PBEsol, quasi-harmonic to first order gives Ir3Zr5N (P6_3/mcm, No. 193) an average linear thermal expansion coefficient at 300 K (PBEsol) of 8.8 ×10⁻⁶ K⁻¹, a DFT-PBEsol average linear TEC in the range 300–1000 K of 9.4 ×10⁻⁶ K⁻¹, a thermodynamic Gruneisen parameter γ_th from PBEsol at T = 300 K of 2.20 and a PBEsol temperature derivative of pressure at constant volume at 300 K of 5.13 MPa/K. PBEsol, quasi-harmonic to first order gives CsCl-type ZnSm an average linear thermal expansion coefficient at 300 K (PBEsol) of 13.0 ×10⁻⁶ K⁻¹, a DFT-PBEsol average linear TEC in the range 300–1000 K of 13.6 ×10⁻⁶ K⁻¹ and a thermodynamic Gruneisen parameter γ_th from PBEsol at T = 300 K of 1.30. PBEsol, quasi-harmonic to first order gives vanadium diphosphide (C2/m, No. 12) an average linear thermal expansion coefficient at 300 K (PBEsol) of 6.7 ×10⁻⁶ K⁻¹, a DFT-PBEsol average linear TEC in the range 300–1000 K of 7.7 ×10⁻⁶ K⁻¹, a thermodynamic Gruneisen parameter γ_th from PBEsol at T = 300 K of 1.26 and a PBEsol temperature derivative of pressure at constant volume at 300 K of 3.27 MPa/K. PBEsol, quasi-harmonic to first order gives CdAg (Pnma, No. 62) an average linear thermal expansion coefficient at 300 K (PBEsol) of 21.6 ×10⁻⁶ K⁻¹ and a thermodynamic Gruneisen parameter γ_th from PBEsol at T = 300 K of 2.65. Experiment gives CdAg (Pm-3m) a linear thermal expansion coefficient of 20 10⁻⁶/K (293 K). PBEsol, quasi-harmonic to first order gives Y2S3 (C2/m) an average linear thermal expansion coefficient at 300 K (PBEsol) of 9.9 ×10⁻⁶ K⁻¹, a DFT-PBEsol average linear TEC in the range 300–1000 K of 10.4 ×10⁻⁶ K⁻¹ and a thermodynamic Gruneisen parameter γ_th from PBEsol at T = 300 K of 0.97. PBEsol, quasi-harmonic to first order gives antiperovskite AlHo3C an average linear thermal expansion coefficient at 300 K (PBEsol) of 7.5 ×10⁻⁶ K⁻¹, a DFT-PBEsol average linear TEC in the range 300–1000 K of 8.0 ×10⁻⁶ K⁻¹ and a thermodynamic Gruneisen parameter γ_th from PBEsol at T = 300 K of 1.11. PBEsol, quasi-harmonic to first order predicts that Zr6MnI12 (R-3, No. 148) has an average linear thermal expansion coefficient at 300 K (PBEsol) of 23.2 ×10⁻⁶ K⁻¹, a thermodynamic Gruneisen parameter γ_th from PBEsol at T = 300 K of 1.02 and a PBEsol temperature derivative of pressure at constant volume at 300 K of 1.25 MPa/K. PBEsol, quasi-harmonic to first order predicts that Cu6P2S (I4/mmm, No. 139) has an average linear thermal expansion coefficient at 300 K (PBEsol) of 18.5 ×10⁻⁶ K⁻¹, a thermodynamic Gruneisen parameter γ_th from PBEsol at T = 300 K of 2.35 and a PBEsol temperature derivative of pressure at constant volume at 300 K of 6.78 MPa/K. PBEsol, quasi-harmonic to first order gives Hf2ScLiN4 (I-4m2, No. 119) an average linear thermal expansion coefficient at 300 K (PBEsol) of 9.6 ×10⁻⁶ K⁻¹, a DFT-PBEsol average linear TEC in the range 300–1000 K of 10.9 ×10⁻⁶ K⁻¹ and a thermodynamic Gruneisen parameter γ_th from PBEsol at T = 300 K of 2.05. PBEsol, quasi-harmonic to first order predicts that SnNaAs (P6_3mc, No. 186) has an average linear thermal expansion coefficient at 300 K (PBEsol) of 18.9 ×10⁻⁶ K⁻¹ and a thermodynamic Gruneisen parameter γ_th from PBEsol at T = 300 K of 1.06. PBEsol, quasi-harmonic to first order gives Ga3Si5P2 (R-3m, No. 166) an average linear thermal expansion coefficient at 300 K (PBEsol) of 2.2 ×10⁻⁶ K⁻¹, a DFT-PBEsol average linear TEC in the range 300–1000 K of 3.1 ×10⁻⁶ K⁻¹, a thermodynamic Gruneisen parameter γ_th from PBEsol at T = 300 K of 0.31 and a PBEsol temperature derivative of pressure at constant volume at 300 K of 0.54 MPa/K. PBEsol, quasi-harmonic to first order gives Zr5Ir3H (P63/mcm) an average linear thermal expansion coefficient at 300 K (PBEsol) of 9.5 ×10⁻⁶ K⁻¹, a DFT-PBEsol average linear TEC in the range 300–1000 K of 10.3 ×10⁻⁶ K⁻¹, a thermodynamic Gruneisen parameter γ_th from PBEsol at T = 300 K of 2.16 and a PBEsol temperature derivative of pressure at constant volume at 300 K of 4.91 MPa/K. PBEsol, quasi-harmonic to first order gives Al5Ni3Mo4B4 (Pmmm, No. 47) an average linear thermal expansion coefficient at 300 K (PBEsol) of 8.9 ×10⁻⁶ K⁻¹, a DFT-PBEsol average linear TEC in the range 300–1000 K of 10.1 ×10⁻⁶ K⁻¹, a thermodynamic Gruneisen parameter γ_th from PBEsol at T = 300 K of 1.85 and a PBEsol temperature derivative of pressure at constant volume at 300 K of 5.49 MPa/K. PBEsol, quasi-harmonic to first order gives YbCuAs (P63/mmc) an average linear thermal expansion coefficient at 300 K (PBEsol) of 14.7 ×10⁻⁶ K⁻¹, a DFT-PBEsol average linear TEC in the range 300–1000 K of 15.5 ×10⁻⁶ K⁻¹, a thermodynamic Gruneisen parameter γ_th from PBEsol at T = 300 K of 1.43 and a PBEsol temperature derivative of pressure at constant volume at 300 K of 3.15 MPa/K. PBEsol, quasi-harmonic to first order predicts that SnLu2C MAX phase has an average linear thermal expansion coefficient at 300 K (PBEsol) of 10.4 ×10⁻⁶ K⁻¹, a DFT-PBEsol average linear TEC in the range 300–1000 K of 10.9 ×10⁻⁶ K⁻¹, a thermodynamic Gruneisen parameter γ_th from PBEsol at T = 300 K of 1.49 and a PBEsol temperature derivative of pressure at constant volume at 300 K of 2.82 MPa/K. PBEsol, quasi-harmonic to first order gives LiLaI2 (R-3m) an average linear thermal expansion coefficient at 300 K (PBEsol) of 27.2 ×10⁻⁶ K⁻¹ and a thermodynamic Gruneisen parameter γ_th from PBEsol at T = 300 K of 1.94. PBEsol, quasi-harmonic to first order predicts that Zr3B4C (R-3m, No. 166) has an average linear thermal expansion coefficient at 300 K (PBEsol) of 5.1 ×10⁻⁶ K⁻¹, a DFT-PBEsol average linear TEC in the range 300–1000 K of 6.6 ×10⁻⁶ K⁻¹, a thermodynamic Gruneisen parameter γ_th from PBEsol at T = 300 K of 1.39 and a PBEsol temperature derivative of pressure at constant volume at 300 K of 3.61 MPa/K. PBEsol, quasi-harmonic to first order gives Cu5ZnAl3 (P-62m) an average linear thermal expansion coefficient at 300 K (PBEsol) of 16.5 ×10⁻⁶ K⁻¹, a DFT-PBEsol average linear TEC in the range 300–1000 K of 17.4 ×10⁻⁶ K⁻¹ and a thermodynamic Gruneisen parameter γ_th from PBEsol at T = 300 K of 2.14. PBEsol, quasi-harmonic to first order predicts that YNiN (P42/mmc) has an average linear thermal expansion coefficient at 300 K (PBEsol) of 7.4 ×10⁻⁶ K⁻¹, a DFT-PBEsol average linear TEC in the range 300–1000 K of 8.4 ×10⁻⁶ K⁻¹, a thermodynamic Gruneisen parameter γ_th from PBEsol at T = 300 K of 1.31 and a PBEsol temperature derivative of pressure at constant volume at 300 K of 3.34 MPa/K. PBEsol, quasi-harmonic to first order gives Al2FeZr6 (P-62m, No. 189) an average linear thermal expansion coefficient at 300 K (PBEsol) of 8.3 ×10⁻⁶ K⁻¹, a DFT-PBEsol average linear TEC in the range 300–1000 K of 9.0 ×10⁻⁶ K⁻¹ and a thermodynamic Gruneisen parameter γ_th from PBEsol at T = 300 K of 1.34. PBEsol, quasi-harmonic to first order predicts that W4PrC4 (I4/m, No. 87) has an average linear thermal expansion coefficient at 300 K (PBEsol) of 4.2 ×10⁻⁶ K⁻¹, a DFT-PBEsol average linear TEC in the range 300–1000 K of 5.1 ×10⁻⁶ K⁻¹, a thermodynamic Gruneisen parameter γ_th from PBEsol at T = 300 K of 1.17 and a PBEsol temperature derivative of pressure at constant volume at 300 K of 2.93 MPa/K. PBEsol, quasi-harmonic to first order predicts that Bi2PrLi3 (P-3m1, No. 164) has an average linear thermal expansion coefficient at 300 K (PBEsol) of 21.0 ×10⁻⁶ K⁻¹, a thermodynamic Gruneisen parameter γ_th from PBEsol at T = 300 K of 1.51 and a PBEsol temperature derivative of pressure at constant volume at 300 K of 2.47 MPa/K. PBEsol, quasi-harmonic to first order predicts that Ga4Ni4Nb (P6_3/mmc, No. 194) has an average linear thermal expansion coefficient at 300 K (PBEsol) of 11.4 ×10⁻⁶ K⁻¹, a DFT-PBEsol average linear TEC in the range 300–1000 K of 12.1 ×10⁻⁶ K⁻¹, a thermodynamic Gruneisen parameter γ_th from PBEsol at T = 300 K of 1.87 and a PBEsol temperature derivative of pressure at constant volume at 300 K of 5.43 MPa/K. PBEsol, quasi-harmonic to first order gives RhOsNdB2 (Fdd2, No. 43) an average linear thermal expansion coefficient at 300 K (PBEsol) of 5.3 ×10⁻⁶ K⁻¹, a DFT-PBEsol average linear TEC in the range 300–1000 K of 6.2 ×10⁻⁶ K⁻¹, a thermodynamic Gruneisen parameter γ_th from PBEsol at T = 300 K of 1.30 and a PBEsol temperature derivative of pressure at constant volume at 300 K of 2.99 MPa/K. PBEsol, quasi-harmonic to first order gives YbAg2 (Imma) an average linear thermal expansion coefficient at 300 K (PBEsol) of 15.7 ×10⁻⁶ K⁻¹, a DFT-PBEsol average linear TEC in the range 300–1000 K of 16.1 ×10⁻⁶ K⁻¹, a thermodynamic Gruneisen parameter γ_th from PBEsol at T = 300 K of 1.55 and a PBEsol temperature derivative of pressure at constant volume at 300 K of 3.00 MPa/K. PBEsol, quasi-harmonic to first order gives antiperovskite CdNi3N an average linear thermal expansion coefficient at 300 K (PBEsol) of 10.4 ×10⁻⁶ K⁻¹, a DFT-PBEsol average linear TEC in the range 300–1000 K of 11.7 ×10⁻⁶ K⁻¹ and a thermodynamic Gruneisen parameter γ_th from PBEsol at T = 300 K of 1.91. PBEsol, quasi-harmonic to first order gives Hf3Si2 (P4/mbm, No. 127) an average linear thermal expansion coefficient at 300 K (PBEsol) of 7.3 ×10⁻⁶ K⁻¹, a DFT-PBEsol average linear TEC in the range 300–1000 K of 7.9 ×10⁻⁶ K⁻¹ and a thermodynamic Gruneisen parameter γ_th from PBEsol at T = 300 K of 1.48. PBEsol, quasi-harmonic to first order gives BaB2C4 (Ama2, No. 40) an average linear thermal expansion coefficient at 300 K (PBEsol) of 3.9 ×10⁻⁶ K⁻¹, a DFT-PBEsol average linear TEC in the range 300–1000 K of 5.4 ×10⁻⁶ K⁻¹, a thermodynamic Gruneisen parameter γ_th from PBEsol at T = 300 K of 0.76 and a PBEsol temperature derivative of pressure at constant volume at 300 K of 1.15 MPa/K. PBEsol, quasi-harmonic to first order gives Th3SiC (Cmcm) an average linear thermal expansion coefficient at 300 K (PBEsol) of 7.3 ×10⁻⁶ K⁻¹, a DFT-PBEsol average linear TEC in the range 300–1000 K of 7.9 ×10⁻⁶ K⁻¹ and a thermodynamic Gruneisen parameter γ_th from PBEsol at T = 300 K of 1.18. PBEsol, quasi-harmonic to first order predicts that Pd3NaH (Pm-3m, No. 221) has an average linear thermal expansion coefficient at 300 K (PBEsol) of 22.7 ×10⁻⁶ K⁻¹, a thermodynamic Gruneisen parameter γ_th from PBEsol at T = 300 K of 2.68 and a PBEsol temperature derivative of pressure at constant volume at 300 K of 7.89 MPa/K. PBEsol, quasi-harmonic to first order predicts that Li2B4O7 (I41cd) has an average linear thermal expansion coefficient at 300 K (PBEsol) of -1.4 ×10⁻⁶ K⁻¹, a DFT-PBEsol average linear TEC in the range 300–1000 K of 0.3 ×10⁻⁶ K⁻¹, a thermodynamic Gruneisen parameter γ_th from PBEsol at T = 300 K of -0.060 and a PBEsol temperature derivative of pressure at constant volume at 300 K of -0.14 MPa/K. In experiments on it, the linear thermal expansion coefficient is 11 10⁻⁶/K (single crystal, along a, 293 to 308 K). PBEsol, quasi-harmonic to first order gives LiNi2Ga3 (Immm) an average linear thermal expansion coefficient at 300 K (PBEsol) of 20.6 ×10⁻⁶ K⁻¹, a thermodynamic Gruneisen parameter γ_th from PBEsol at T = 300 K of 2.36 and a PBEsol temperature derivative of pressure at constant volume at 300 K of 7.35 MPa/K.